First-principles data

We ran HSE06 on kyawthuite (bismuth antimonate) and found that its calculated bandgap energy is 4.33 eV.